DFT results

According to r2SCAN, C on O's site next to Nb on Zr's site in monoclinic ZrO2 (space group P21/c) (charge -1, on the O site with 4 Zr at 2.15 to 2.27 Å) (remark: such values missed their lab check) has an initial-state O 1s binding-energy shift from the perfect crystal (one atom 3.2 Å from the defect's centre, the higher in value of 2 sorts there) of -0.17 eV, an initial-state O 1s binding-energy shift from the perfect crystal (one atom 3.4 Å from the defect's centre, the lower in value of 2 sorts there) of -0.26 eV, an initial-state O 1s binding-energy shift from the perfect crystal (one atom 3.4 Å from the defect's centre, the higher in value of 2 sorts there) of -0.18 eV, an initial-state O 1s binding-energy shift from the perfect crystal (one atom 3.5 Å from the defect's centre) of -0.18 eV, an initial-state O 1s binding-energy shift from the perfect crystal (one atom 3.7 Å from the defect's centre) of -0.20 eV and an initial-state O 1s binding-energy shift from the perfect crystal (one atom 4.4 Å from the defect's centre) of -0.24 eV.